With a calculation of effective masses (r2SCAN on HSE06's structure, without spin-orbit coupling), we obtain for rock salt GaN [Fm-3m, cubic] a lowest hole effective mass in any crystal direction of 0.63 m_0, a largest principal effective mass of holes of 0.63 m_0, a separation ΔE between the top valence band and the next lower band at the hole band edge of 2.30 eV, a smallest vertical gap to the next band up among states near the conduction band edge of 5.00 eV and a minimum splitting between the top two valence bands near the VBM of 0.95 eV. As measured, GaN (P63mc) has a hole mass of 0.6 m_e (density-of-states). With a calculation of effective masses (r2SCAN on HSE06's structure, without spin-orbit coupling), we obtain for Sr2AlSbO6 [I4/m] a lowest hole effective mass in any crystal direction of 1.04 m_0, a largest principal effective mass of holes of 2.16 m_0, a separation ΔE between the top valence band and the next lower band at the hole band edge of 0.00 eV, a smallest vertical gap to the next band up among states near the conduction band edge of 2.79 eV and a minimum splitting between the top two valence bands near the VBM of 0.00 eV. Calculations on YAgTe2 [P-421m] with a calculation of effective masses (r2SCAN on HSE06+D3's structure, without spin-orbit coupling) yield a lowest hole effective mass in any crystal direction of 0.33 m_0, a largest principal effective mass of holes of 0.47 m_0, a separation ΔE between the top valence band and the next lower band at the hole band edge of 0.19 eV, a smallest vertical gap to the next band up among states near the conduction band edge of 0.13 eV, a minimum splitting between the top two valence bands near the VBM of 0.15 eV and an average effective mass of the heavier carrier (r2SCAN) of 0.56 m_0. Calculations on chalcopyrite CuGaS<sub>2</sub> [I-42d, tetragonal] with r²SCAN yield a lowest hole effective mass in any crystal direction of 0.71 m_0, a largest principal effective mass of holes of 1.06 m_0, a density of states effective mass of holes m<sub>dh</sub> of 0.94 m_0, a separation ΔE between the top valence band and the next lower band at the hole band edge of 0.13 eV, a minimum splitting between the top two valence bands near the VBM of 0.06 eV and an absolute VBM offset between spin channels of 0.00 eV. Experimentally, CuGaS2 (I-42d) has a hole mass of 0.69 m_e (chalcopyrite). With r2SCAN+rVV10, we obtain for Ag<sub>2</sub>Cd<sub>5</sub>In<sub>4</sub>Se<sub>12</sub> [P2<sub>1</sub>, monoclinic] a lowest hole effective mass in any crystal direction of 0.71 m_0, a largest principal effective mass of holes of 4.26 m_0, a density of states effective mass of holes m<sub>dh</sub> of 1.97 m_0, a separation ΔE between the top valence band and the next lower band at the hole band edge of 0.02 eV, a minimum splitting between the top two valence bands near the VBM of 0.00 eV and an absolute VBM offset between spin channels of 0.00 eV. Calculations on Na<sub>4</sub>BiGaO<sub>6</sub> [C2, monoclinic] with a calculation of effective masses (r2SCAN on HSE06's structure, without spin-orbit coupling) yield a lowest hole effective mass in any crystal direction of 6.73 m_0, a largest principal effective mass of holes of 22.51 m_0, a separation ΔE between the top valence band and the next lower band at the hole band edge of 0.11 eV, a smallest vertical gap to the next band up among states near the conduction band edge of 3.93 eV and a minimum splitting between the top two valence bands near the VBM of 0.00 eV. Calculations on MoBTe<sub>3</sub> [P-3m1, trigonal] with r2SCAN+D4 yield a lowest hole effective mass in any crystal direction of 1.30 m_0, a largest principal effective mass of holes of 1.85 m_0, a separation ΔE between the top valence band and the next lower band at the hole band edge of 0.18 eV and an avg. intralayer hole eff. mass of 1.30 m_0. With a calculation of effective masses (r2SCAN on HSE06's structure, without spin-orbit coupling), we obtain for Ra<sub>2</sub>PbO<sub>4</sub> [I4/mmm, tetragonal] a lowest hole effective mass in any crystal direction of 1.06 m_0, a largest principal effective mass of holes of 2.30 m_0, a separation ΔE between the top valence band and the next lower band at the hole band edge of 0.15 eV, a smallest r²SCAN direct gap between the first and second conduction bands near the band edge of 2.91 eV and a minimum splitting between the top two valence bands near the VBM of 0.06 eV. With a calculation of effective masses (r2SCAN on HSE06's structure, without spin-orbit coupling), we obtain for LaGaTeO<sub>6</sub> [P312, trigonal] a lowest hole effective mass in any crystal direction of 3.27 m_0, a largest principal effective mass of holes of 3.83 m_0, a separation ΔE between the top valence band and the next lower band at the hole band edge of 0.18 eV, a smallest vertical gap to the next band up among states near the conduction band edge of 1.33 eV and a minimum splitting between the top two valence bands near the VBM of 0.02 eV. Calculations on HgSb<sub>2</sub>O<sub>6</sub> [P-31m, trigonal] with a calculation of effective masses (r2SCAN on HSE06's structure, without spin-orbit coupling) yield a lowest hole effective mass in any crystal direction of 0.88 m_0, a largest principal effective mass of holes of 1.41 m_0, a separation ΔE between the top valence band and the next lower band at the hole band edge of 0.00 eV, a smallest r²SCAN direct gap between the first and second conduction bands near the band edge of 4.81 eV and a minimum splitting between the top two valence bands near the VBM of 0.00 eV. With a calculation of effective masses (r2SCAN on HSE06+D3's structure, without spin-orbit coupling), we obtain for PdIBr [P2<sub>1</sub>/c, monoclinic] a lowest hole effective mass in any crystal direction of 1.51 m_0, a largest principal effective mass of holes of 3.97 m_0, a separation ΔE between the top valence band and the next lower band at the hole band edge of 0.19 eV, a smallest vertical gap to the next band up among states near the conduction band edge of 0.00 eV, a minimum splitting between the top two valence bands near the VBM of 0.00 eV and a r2SCAN max(m<sub>e</sub>*, m<sub>h</sub>*) over all directions of 3.97 m_0. Calculations on LuMg2SbO6 [R3] with a calculation of effective masses (r2SCAN on HSE06's structure, without spin-orbit coupling) yield a lowest hole effective mass in any crystal direction of 7.15 m_0, a largest principal effective mass of holes of 9.17 m_0, a separation ΔE between the top valence band and the next lower band at the hole band edge of 0.18 eV, a smallest vertical gap to the next band up among states near the conduction band edge of 3.51 eV, a minimum splitting between the top two valence bands near the VBM of 0.02 eV and an energy separation between the CBM and the opposite-spin conduction band edge of 0.00 eV.